Simulation summary

Formula & System & Theory & Remark & Result \\
\hline
zero-bias MIM junction of FE Hf$_{0.5}$Zr$_{0.5}$O$_{2}$(111) (Pca2_1) with Ru(0001) on both sides & 6 cation planes thick, ordered alloy, hcp Ru strained to fit the film, abrupt single-domain model, polarization counted from cubic fluorite, with In in place of all the outermost cations and 1/2 O removed for each outermost cation at its top interface, polarized toward the top interface, at the interface that the polarization points toward & r²SCAN+rVV10 & not checked against measurements & vertical distance between the outermost film cations and the electrode's surface plane 2.61 Å; intralayer buckling of the electrode's 1st layer 0.06 Å; QTAIM charge per unit area on the closer half of the electrode 0.68 e/nm²; mean Bader charge on the outermost oxygen atoms of the film -1.11 e; z(outermost O) − z(outermost cations) in the film (z pointing outward) 1.37 Å \\
initially bare amorphous InGaZnO$_{4}$ surface at an adsorbed HBr coverage of 7.7 nm⁻² & removal of one surface atom as H2O(g), 1.16 nm^2 surface supercell & HSE06//r²SCAN+rVV10 & not checked against measurements; a rebuilt layer, which a real surface needn't reach; an upper bound; one patch of a glass that a learned potential made & removal energy of the most easily removed site found, with surface species providing any ligands 0.67 eV \\
initially bare Si(100), with buckled dimers (p(2×2)), then modified (added Br: 5.1 per nm²) & recoil ejection of SiBr from the surface, kick along the outward normal to the group SiBr as a whole, which has 3 Si-Si bonds to the surface and whose Si lies 2.10 Å below the highest atom, 1.18 nm² cell at 0 K & PBEsol on r²SCAN geometries & the same calculation in r2SCAN missed its lab check on differences between elements' cohesive energies & single-point removal energy of neutral SiBr with no geometry optimization 6.00 eV \\
N on O's site near the interface of amorphous HfO2 on amorphous InGaZn4O7 & 2.8 Å into the amorphous HfO2 from interface 2, at a site bonded to 3 Hf + 1 Zn & HSE06 & one site in one model & total spin moment in charge state -1 0.00 μB; distance from the N atom to its nearest bonded neighbor, Zn, in the -1 charge state 1.927 Å; IAO charge of the N atom, charge state -1 -1.09 e \\
bare Ti(0001) slab & F atom (bonded to 3 Ti of the surface; one of 2 alike) of reacted hexafluoroacetylacetone (enol) (split into C5HF4O2 (on Ti), 2 × F (on Ti) and H (on Ti)), adsorbed at a surface density of 0.84 × 10¹⁴ per cm² & RPBE ΔSCF on r²SCAN+rVV10 geometries & not checked against measurements; other products may be lower & core-level F 1s binding-energy shift (relative to F bonded to C in gaseous Hhfac, a mean over 6 such atoms, after adding the adsorbate-free surface's work function) -4.23 eV \\
amorphous InGaO_x (In/Ga = 1/1) & O atom (bonded to 1 In and 2 Ga; 3.01 Å from the defect) at an O vacancy (charge 0; the missing O was bonded to 3 Ga; nearest metals Ga at 1.5 Å, Ga at 1.6 Å, Ga at 2.4 Å, In at 3.4 Å and Ga at 3.4 Å) & r2SCAN & not checked against measurements; a learned potential made the glass; with the core hole its sign may differ & initial-state O 1s core-level binding energy shift relative to the O average in the defect-free film 0.30 eV; initial-state oxygen 1s core-electron binding energy minus that of the same atom without the defect -0.20 eV \\
A-La$_{2}$O$_{3}$ & Si$_{\mathrm{La}}$, charge 0, spin 1/2, about Cs symmetry, nucleus: La with 7 O at 2.35 to 2.76 Å, 4.06 Å from the atom with the most spin, mean of 2 alike & PBEsol on HSE06 geometries & hardly checked against measurements for such a metal; this charge is never the stable one; probably depends on the cell's size; the orbital term is left out, and may be large; the isotropic part lacks core polarization & ¹³⁹La isotropic hyperfine coupling constant 14.4 MHz; anisotropic HF constant b of ¹³⁹La (defined by A∥ = a + 2b) -0.23 MHz \\
[Sn(C$_{2}$H$_{4}$NO$_{2}$)(OH)$_{5}$]²⁻ dissolved in water & octahedral, singlet, ligand bound by 1 amine N; ligand, in any protonation state: glycinate & ωB97M-V/SMD//B3LYP-D4 with no outer waters & - & HOMO energy -9.714 eV; orbital energy of the possibly diffuse LUMO 0.629 eV; gas-to-solution transfer energy (continuum solvent model) -871.6 kJ/mol; dipole moment μ about the centre of mass 13.66 D \\
InAlP2 (P-4m2) with Sn on 12.5% of the In sites (1.4×10²¹ cm⁻³) & ordered alloy, periodic array of neutral dopants, at the undoped r2SCAN lattice, no spin-orbit coupling & r2SCAN & not checked against measurements & energy of the conduction valley at 0.21 along Γ→Z above the CBM, undoped host 0.133 eV; Δ(E$_{valley}$ − E$_{CBM}$) on doping for the conduction valley at fraction 0.21 from Γ toward Z -0.015 eV; E$_{C}$,R − E$_{CBM}$ (undoped host) 0.264 eV \\
β-Si3N4(0001) with 6.0 NH2 and 6.0 NH per nm² & band of the symmetric N-H stretch of weakly hydrogen-bonded NH2 bonded to Si (one mode per cell) at the reacting site before the step N-H* + B2H6 → N-B2H5* + H2, 1.5 nm² cell & rev-vdW-DF2 & - & ⟨d⟩ of the stretching bonds 1.021 Å \\
P21/c monoclinic phase of Hf$_{0.75}$Zr$_{0.25}$O$_{2}$ with Gd dopants at 12.5% of cation sites and charge-neutralizing O vacancies at 3.12% of sites & σ = 0, single SQS configuration, Hf$_{21}$Zr$_{7}$Gd$_{4}$O$_{62}$ & HSE06 & not checked against measurements & shortest lattice parameter of the pseudocubic cell 5.185 Å; intermediate axis length of the pseudocubic unit cell 5.215 Å; largest of the three pseudocubic cell lengths 5.340 Å \\
In-Ga-Zn oxide (amorphous, 1:3:6 metal atomic ratio) & O atom (bonded to 1 In, 1 Ga and 2 Zn; 3.85 Å from the defect) at interstitial H (charge -1; as a hydroxyl; nearest metals Zn at 2.3 Å, Zn at 2.5 Å, Ga at 2.6 Å, Ga at 2.6 Å and Zn at 2.7 Å) & LAK on r²SCAN geometries & such values missed their lab check; a learned potential made the glass; it may ionize in a larger cell; metals trap two of the electrons, and in HSE06 such forms are almost never as stable as charge +1 & ¹⁷O quadrupole coupling constant (C_Q) 2.44 MHz \\